Computed values

At the r²SCAN+rVV10 level, a single Mn atom adsorbed on Cu(110) at a biaxial strain of −3% (remark: this method missed its lab check on metal adatoms) shows an adsorption energy relative to the free atom (negative = bound) of -3.097 eV.